Simulation summary

Q: What does r2SCAN on HSE06 geometries give for a native Hf interstitial in monoclinic HfO2 (P21/c) (charge -1, spin 1/2, about C1 symmetry, nucleus: O with 4 Hf at 2.14 to 2.28 Å, 3.55 Å from the atom with the most spin) (remark: in a test radical the isotropic part was over 25% off the all-electron value)?
A: The isotropic hyperfine parameter a for ¹⁷O is -6.92 MHz and the anisotropic ¹⁷O hyperfine coupling constant b (A∥ = a + 2b) is -3.67 MHz.

Q: What does r2SCAN on HSE06 geometries give for Cu in an interstitial position paired with B replacing Si in α-quartz SiO2 (P3221) (charge +1, spin 1/2, about C1 symmetry, nucleus: O with 1 B at 1.59 Å, 1 Si at 1.65 Å and 1 Cu at 1.84 Å, 1.84 Å from the atom with the most spin) (remark: in a test radical the isotropic part was over 25% off the all-electron value)?
A: The isotropic hyperfine parameter a for ¹⁷O is -34.8 MHz and the anisotropic ¹⁷O hyperfine coupling constant b (A∥ = a + 2b) is -20.1 MHz.

Q: What does DFT-HSE06 give for Cu replacing Al in α-Al2O3 (R-3c) (charge +1, spin 1/2, about C1 symmetry, nucleus: O with 1 Cu at 1.86 Å and 3 Al at 1.90 to 2.05 Å, 1.86 Å from the atom with the most spin)?
A: The isotropic hyperfine parameter a for ¹⁷O is -7.37 MHz, the anisotropic ¹⁷O hyperfine coupling constant b (A∥ = a + 2b) is 5.54 MHz, the ¹⁷O CQ is -9.30 MHz, the η_EFG is 0.37, the integrated spin magnetization in the atom's Voronoi volume is -0.034 electrons and the local s-channel spin population (PAW-sphere projection) is 0.001 electrons.